Simulation summary

Compound; Space group; Functional; Remark; ΔE_mix vs. Pm3̄m KNiF₃ and Pm3̄m KMgF₃ [meV/atom]
K₄Mg₃NiF₁₂; Im3̄m, cubic; r²SCAN0; doubtful: it includes the strain energy of another functional's geometry; -1.858